At the HSEsol level, a neutral P vacancy (9-fold site) in NbCoP in P31m (27-atom cell) shows a mean density of states in a window of roughly ±0.4 eV centred on E_F of 0.364 states/eV per atom. According to MS1, Ge substituting for Pd in δ-Pd2Al3 in P-3m1 (8.33% Ge) has a mean density of states in a window of roughly ±0.4 eV centred on E_F of 0.206 states/eV per atom. At the hybrid DFT (HSE06) level, orthorhombic AlOSc3 in Pmmm, #47 shows a mean density of states in a window of roughly ±0.4 eV centred on E_F of 0.408 states/eV per atom, an arithmetic mean of the Voigt and Reuss shear moduli of 43.21 GPa, a Young's modulus E in the Hill approximation of 113.0 GPa, a Voigt-Reuss-Hill Poisson ratio ν_VRH of 0.308, a polycrystalline longitudinal sound velocity of 6.728 km/s and a transverse elastic wave velocity in the polycrystal of 3.543 km/s. According to hybrid DFT (HSE06), neutral antisite La on the Pt sublattice (LaPt) in hexagonal LaP2Pt2Sr in P63/mmc, #194 (48 atoms/cell) has a mean density of states in a window of roughly ±0.4 eV centred on E_F of 0.243 states/eV per atom. At the optB88-vdW level, tetragonal Sc3Se in I-4, #82 shows a mean density of states in a window of roughly ±0.4 eV centred on E_F of 1.198 states/eV per atom. At the r2SCAN+rVV10 level, Os substituting for Fe in BaFeAl3 in Pm-3m (1 in 7) shows a mean density of states in a window of roughly ±0.4 eV centred on E_F of 0.356 states/eV per atom. At the DFT-PBEsol level, Sc5Ag4Cd in P4/mmm shows a mean density of states in a window of roughly ±0.4 eV centred on E_F of 1.014 states/eV per atom. According to r2SCAN+D3(BJ)-ATM, a neutral Cu vacancy (VCu) (next to 12 Cu) in cubic Cu7Zn in Fm-3m, #225 (32 atoms/cell) has a mean density of states in a window of roughly ±0.4 eV centred on E_F of 0.293 states/eV per atom. At the DFT (r2SCAN) level, a Zr substitutional on Nb (ZrNb) in trigonal NbS in P3m1, #156 (site fraction 1/18) shows a mean density of states in a window of roughly ±0.4 eV centred on E_F of 0.575 states/eV per atom. At the HISS level, a neutral Mg vacancy in MgRuCoGe in F-43m (32-atom cell) shows a mean density of states in a window of roughly ±0.4 eV centred on E_F of 0.315 states/eV per atom. At the r2SCAN+rVV10 level, Ti2Zn5Sn in Pbam shows a mean density of states in a window of roughly ±0.4 eV centred on E_F of 0.395 states/eV per atom. At the HISS level, neutral N in an interstitial position (N(i)) in hexagonal Ge4LaNi6 in P-6m2, #187 (33 atoms/cell) shows a mean density of states in a window of roughly ±0.4 eV centred on E_F of 0.370 states/eV per atom.